{"formula": "hexagonal intermetallic Y₃Mg₃Au₂Ga", "sg": "P6̄2m, hexagonal", "xc": "r²SCAN", "spectral reflectance R(λ) at 450 nm [%]": 60, "spectral reflectance R(λ) at 550 nm [%]": 60, "spectral reflectance R(λ) at 633 nm [%]": 61, "spectral reflectance R(λ) at 650 nm [%]": 61}
{"formula": "monoclinic CsLiWO₄ (cesium lithium tungsten oxide)", "sg": "Cc, monoclinic", "xc": "HSE06", "calculated E_gap [eV]": 6.3}